Simulation summary

| Compound | System | Method | Remark | Mixing enthalpy ΔH_mix with respect to LaOBiS₂ and LaOBiSe₂ in the same 2D structure [meV per atom] |
|---|---|---|---|---|
| LaOBiSeS | ultrathin sheet | PBEsol+D3(BJ) | doubtful: it includes the strain energy of another functional's geometry | -15.30 |